First-principles data

InGaSe2 (P6_3mc)
functional: DFT (LDA)
remark: doubtful: the gap is so narrow that the bands may be inverted
effective mass of electrons: 0.06 m₀

Y2ScInN4 (Pmmm)
functional: DFT-PBEsol
effective mass of electrons: 0.19 m₀

Pb2Zn5S6Se (R3m)
functional: DFT (LDA)
remark: doubtful: the gap is so narrow that the bands may be inverted
effective mass of electrons: 0.82 m₀

GeSb2Se2Te2, 2D sheet
functional: DFT (LDA)
effective mass of electrons: 0.10 m₀

Sr2TiSnO6 (I4/m)
functional: GLLB-SC
effective mass of electrons: 0.68 m₀

Sn2GeSi3N8 (Pm), under uniaxial strain of -3.6% in the [001] direction
functional: DFT-PBE
effective mass of electrons: 0.32 m₀

InGaAlAs3 (P3m1)
functional: DFT-PBE
remark: doubtful: the gap is so narrow that the bands may be inverted
effective mass of electrons: 0.03 m₀

Cs2Pb2Cl3Br3 (Cm), -0.8% biaxial strain in the (100) plane
functional: DFT (LDA)
effective mass of electrons: 0.33 m₀

PbSi3C4 (P-43m)
functional: GFN1-xTB (tight binding)
effective mass of electrons: 0.55 m₀

GeZn2O3 (P63mc)
functional: DFT-PBE
effective mass of electrons: 0.29 m₀

ScPtSb (F-43m), on the lattice of ScNiSb
functional: DFT-PBEsol
effective mass of electrons: 1.11 m₀

4H-silicon carbide, +2.4% strain along [1-100], no Poisson relaxation
functional: DFT (LDA)
remark: doubtful: the result may have an error that comes from the set-up or the analysis
effective mass of electrons: 0.34 m₀
experiment: unstrained SiC (4H, P63mc): electron mass = 0.36 m_e (conductivity)

LiAgCl2 (R-3m)
functional: DFT-PBE
effective mass of electrons: 0.39 m₀

Sn3GeO8 (C2/m)
functional: DFT-PBEsol
remark: doubtful: the gap is so narrow that the bands may be inverted
effective mass of electrons: 0.14 m₀

Y3AlN4 (Pm)
functional: r²SCAN+D3(BJ)
effective mass of electrons: 0.36 m₀

titanium dioxide (TiO2) (P3_221), (0001) in-plane biaxial strain of +2.4%, no out-of-plane cell relaxation
functional: GFN1-xTB (tight binding)
remark: doubtful
effective mass of electrons: 2.05 m₀
experiment: unstrained TiO2 (anatase, I41/amd): electron mass = 1 m_e (smallest effective mass, slightly oxygen-deficient)

BaMgS2O7 (Ama2)
functional: DFT (r2SCAN)
remark: doubtful
effective mass of electrons: 0.71 m₀

Mg2GeSnN4 (Pc)
functional: DFT-PBE
effective mass of electrons: 0.19 m₀

Rb2CuSbCl6 (P-3m1)
functional: DFT-PBE
effective mass of electrons: 0.62 m₀

GaSbSe3, sheet
functional: DFT (LDA)
effective mass of electrons: 0.30 m₀

Sc2LuAlO6 (P-6m2)
functional: DFT (r2SCAN)
effective mass of electrons: 0.60 m₀

wurtzite cadmium sulfide (P6_3mc), under biaxial strain of -1.2% in the (11-20) plane
functional: rSCAN
effective mass of electrons: 0.15 m₀
experiment: unstrained CdS (P63mc): electron mass = 0.21 m_e (average weighted mass)

Ge3Si3N8 (P-6), -3% biaxial strain in the (0001) plane
functional: LAK
effective mass of electrons: 0.40 m₀

YSc2AlN4 (I4/mmm), +1% uniaxial strain along [100]
functional: LAK
effective mass of electrons: 0.32 m₀